[ωB97M-V/SMD//B3LYP-D4] second intermediate in the aqueous cleavage of the Si-O bond of SiF3-OSi(CH3)3 (a cluster model of a silylated oxide or low-k film) by HF2⁻, 3 further explicit waters, etchant at 1 mol/L, associative path; at this point: adduct: Wiberg bond index (WBI) for the Si-O bond to the departing group = 0.40, IAO-derived charge of the silicon center = 2.00 e, charge of the departing O atom in the intrinsic atomic orbital basis = -0.82 e
[ωB97M-V/SMD//B3LYP-D4] second transition state in the aqueous cleavage of the Si-O bond of SiH-O at a corner of the cage Si4O6, whose other corners bear H (a cluster model of hydrogen silsesquioxane) by water (helped by H3PO4), 3 further explicit waters, etchant at 1 mol/L, associative path; at this point: Si-O forms: Wiberg bond index (WBI) for the Si-O bond to the departing group = 0.61, IAO-derived charge of the silicon center = 1.58 e, charge of the departing O atom in the intrinsic atomic orbital basis = -1.00 e, Wiberg index for the partially formed Si-O bond = 0.07
[ωB97M-V/SMD//B3LYP-D4] aqueous Si(OCH3)2(CH2OC(O)(C(CH3)(=CH2)))-OCH3, pre-attack state, target bond denoted by the dash: Wiberg bond index (WBI) for the Si-O bond to the departing group = 0.76, IAO-derived charge of the silicon center = 1.80 e, charge of the departing O atom in the intrinsic atomic orbital basis = -0.76 e, HOMO energy = -9.866 eV, E(LUMO) (may correspond to a diffuse state) = 0.704 eV
[ωB97M-V/SMD//B3LYP-D4] Si(OH)3–OAs(OH)2 molecule in water, pre-attack state, target bond denoted by the dash: Wiberg bond index (WBI) for the Si-O bond to the departing group = 0.74, IAO-derived charge of the silicon center = 1.93 e, charge of the departing O atom in the intrinsic atomic orbital basis = -0.97 e, HOMO energy = -10.252 eV, E(LUMO) (may correspond to a diffuse state) = 0.739 eV
[ωB97M-V/SMD//B3LYP-D4] fourth transition state in the aqueous cleavage of the Si-O bond of Si(OH)3-OSn(OH)3 (a cluster model of a silicate of Sn) by HF2⁻, 3 further explicit waters, etchant at 1 mol/L, associative path; at this point: Si-O breaks and H transfer: Wiberg bond index (WBI) for the Si-O bond to the departing group = 0.18, IAO-derived charge of the silicon center = 1.94 e, charge of the departing O atom in the intrinsic atomic orbital basis = -0.89 e
[ωB97M-V/SMD//B3LYP-D4] first transition state in the aqueous cleavage of the Si-O bond of Si(NH2)3-OSiH3 (a cluster model of silicon oxynitride) by acid hydrolysis with H3O⁺, 3 further explicit waters, etchant at 1 mol/L, associative path; at this point: Si-O forms: Wiberg bond index (WBI) for the Si-O bond to the departing group = 0.74, IAO-derived charge of the silicon center = 1.81 e, charge of the departing O atom in the intrinsic atomic orbital basis = -1.01 e, Wiberg index for the partially formed Si-O bond = 0.09
[ωB97M-V/SMD//B3LYP-D4] third intermediate in the aqueous cleavage of the Si-O bond of Si(OSiH3)F2-OSiH3 (a cluster model of SiO2) by HF2⁻, 3 further explicit waters, etchant at 1 mol/L, associative path; at this point: adduct: Wiberg bond index (WBI) for the Si-O bond to the departing group = 0.37, IAO-derived charge of the silicon center = 1.96 e, charge of the departing O atom in the intrinsic atomic orbital basis = -0.84 e
[ωB97M-V/SMD//B3LYP-D4] first transition state in the aqueous cleavage of the Si-O bond of Si(CH3)3-OSi(OH)3 (a cluster model of a silylated oxide or low-k film) by HF, 3 further explicit waters, etchant at 1 mol/L, associative path; at this point: Si-F forms and 2 H transfers: Wiberg bond index (WBI) for the Si-O bond to the departing group = 0.48, IAO-derived charge of the silicon center = 1.53 e, charge of the departing O atom in the intrinsic atomic orbital basis = -1.02 e, Wiberg index for the partially formed Si-F bond = 0.27
[ωB97M-V/SMD//B3LYP-D4] second transition structure along the aqueous pathway for H3PO4-facilitated Si–O scission by water in SiO2 modeled as a Si(OH)F2-OSiH3 cluster, 3 further explicit waters, etchant at 1 mol/L, associative path; at this point: H transfer: Wiberg bond index (WBI) for the Si-O bond to the departing group = 0.69, IAO-derived charge of the silicon center = 1.97 e, charge of the departing O atom in the intrinsic atomic orbital basis = -1.02 e
[ωB97M-V/SMD//B3LYP-D4] intermediate in the aqueous cleavage of the Si-O bond of SiH(OH)2-OSiH3 (a cluster model of hydrogen silsesquioxane) by HF2⁻, 3 further explicit waters, etchant at 1 mol/L, associative path; at this point: adduct: Wiberg bond index (WBI) for the Si-O bond to the departing group = 0.52, IAO-derived charge of the silicon center = 1.68 e, charge of the departing O atom in the intrinsic atomic orbital basis = -1.02 e, Wiberg bond order (WBO) of the new silicon–fluorine bond = 0.46
[ωB97M-V/SMD//B3LYP-D4] the second transition state in the aqueous cleavage of the Si-O bond of Si(CH2Cl)(OH)2-OSiH3 (a cluster model of a low-k film or a silane's monolayer) by water, 3 further explicit waters, in pure water, associative path; at this point: H transfer: Wiberg bond index (WBI) for the Si-O bond to the departing group = 0.43, IAO-derived charge of the silicon center = 1.77 e, charge of the departing O atom in the intrinsic atomic orbital basis = -0.90 e
[ωB97M-V/SMD//B3LYP-D4] the second transition state in the aqueous cleavage of the Si-O bond of Si(OH)2F-OSiH3 (a cluster model of SiO2) by HO2⁻ (keeping its O-O bond), 3 further explicit waters, etchant at 1 mol/L, associative path; at this point: Si-O breaks: Wiberg bond index (WBI) for the Si-O bond to the departing group = 0.18, IAO-derived charge of the silicon center = 1.93 e, charge of the departing O atom in the intrinsic atomic orbital basis = -1.02 e